We ran r²SCAN on a Hg_B center in cubic BP (1 in 27) and found that its theoretical largest eigenvalue gap in the neighborhood of the Fermi level is 0.668 eV and its theoretical ε(lowest unoccupied) − ε(highest occupied) is 0.000 eV. Experimentally, undoped BP (zinc blende, F-43m) has a band gap of 2.0 eV.
We ran GGA-PBE on the Cd1 In1 O4 Sc1 (11-20) surface (space group R3m, No. 160) (3.5 Å film) and found that its surface energy is 0.76 J/m2.
When Ga1 In1 Sb2 (space group Cm, No. 8) is calculated with r²SCAN, the DOS within ~0.4 eV of E_F is 0.384 states/eV per atom.
We ran GGA-PBE on a Pb_Ag center in chalcopyrite AgGaSe2 (space group I-42d, No. 122) (1 in 8) and found that its energy of substitution is 0.80 eV.
When Al1 As1 In3 P2 Sb1 (space group Pm, No. 6) is calculated with revTPSS, the theoretical band-gap energy is 0.00 eV.
We ran r²SCAN on the O5 V2 (010) surface (space group Pmmn, No. 59) (5.8 Å film) and found that its IP is 6.54 eV.
When a Pd_Pt center (site 4 of 4) in Pt4 Si4 Ti1 Zr3 (space group Pm, No. 6) (1 in 8) is calculated with SevenNet-0 (machine-learned potential), the energy of substitution is 0.45 eV.
We ran GGA-PBEsol on the (101) surface of Zr2Si (space group I4/mcm) (6.2 Å film) and found that its average nearest-neighbor distance is 2.703 Å, its distance between the top and bottom atomic planes of the slab is 4.588 Å and its minimum interatomic distance is 2.633 Å.
When the (001) surface of scheelite-type CaMoO4 (space group I41/a) (8.5 Å film) is calculated with GGA-PBE, the IP is 7.19 eV.
We ran GGA-PBEsol on the Ag3 Al4 (100) surface (space group C2/m, No. 12) (11.4 Å film) and found that its WF is 4.17 eV.
We ran LDA on a neutral V_Se center (next to 3 Mo) in Mo1 Se4 W1 (space group P-6m2, No. 187) (24-atom cell, from the pure elements) (remark: doubtful: it includes the strain energy of another functional's geometry) and found that its ΔE_f is 3.19 eV.
When Li2VMoO4 (space group C2/m) is calculated with GGA-PBEsol, the formation energy per atom is -2.11 eV per atom.
We ran GGA-PBE on C4 Hf2 Nb1 Ta1 (space group P2/m, No. 10) and found that its DOS within ~0.4 eV of E_F is 0.281 states/eV per atom.
When Hf1 N5 Ti4 (space group I4/m, No. 87) is calculated with GGA-PBEsol (remark: doubtful: it includes the strain energy of another functional's geometry), the formation energy per atom is -2.14 eV per atom.
When Co1 Cu5 (space group P2/m, No. 10) is calculated with MACE-MPA-0 (machine-learned potential), the lowest Γ-point phonon frequency excluding acoustic modes (imaginary reported as negative) is 91.21 cm-1.
We ran rev-vdW-DF2 on a 2D form of Mo1 Se1 Te1 (space group C2/m, No. 12) (1 layer) and found that its reciprocal of the direction-averaged inverse hole effective mass is 0.715 mₑ.
When a 2D form of Cl1 P1 Zr1 (space group P3m1, No. 156) (3 layers) is calculated with PBE+D3(BJ) (remark: doubtful), the conduction band minimum below the vacuum level is 3.76 eV.
When a Sb_Zr center in cubic Cs2ZrI6 (1 in 4) is calculated with r²SCAN, the total magnetization of the cell is 1.003 Bohr magnetons and the maximum atom-resolved spin moment is 0.125 Bohr magnetons.
We ran optB88-vdW on the Ge1 Si5 (11-20) surface (space group P3m1, No. 156) (5.9 Å film, hydrogen-capped) and found that its conduction band minimum below the vacuum level is 3.49 eV.
When L12 AlCo3 is calculated with PET-OMat-S (machine-learned potential), the formation energy per atom is -0.18 eV per atom.
When a 2D form of Br3 Cd1 Cl1 Mn1 is calculated with WC, the maximum atom-resolved spin moment is 4.362 Bohr magnetons.
When a neutral Cu_i center in Ge1 O6 Si2 (space group C2, No. 5) (54-atom cell, from the pure elements) is calculated with r²SCAN (remark: doubtful), the ΔE_f is 4.56 eV.
We ran GGA-PBE on the (110) surface of CSi2 (space group Imma) (5.1 Å film) (remark: doubtful: it includes the strain energy of another functional's geometry) and found that its surface energy is 1.00 J/m2.
When a neutral In_Ag center in tetragonal AgInS2 (32-atom cell) is calculated with WC, the total magnetization of the cell is 0.009 Bohr magnetons and the maximum atom-resolved spin moment is 0.003 Bohr magnetons.